| Crystal | Case | Theory | Length of the V–Cl bond that is cleaved in the reaction [Å] | Mayer bond order for the vanadium–chlorine bond that undergoes cleavage in the reaction | Length of the H–N bond that is cleaved in the reaction [Å] | Mayer bond order for the hydrogen–nitrogen bond that undergoes cleavage in the reaction | Vanadium–nitrogen distance for the bond that the reaction forms [Å] | Mayer bond index of the V-N bond that the reaction creates |
|---|---|---|---|---|---|---|---|---|
| pre-reactive complex in the gas-phase reaction of VCl4 with (CH3)2NNH2 forming V(CH3N(CH3)NH)Cl3 and HCl | spin doublet | ωB97X-D3(BJ) | 2.17 | 1.07 | 1.02 | 0.97 | 2.28 | 0.46 |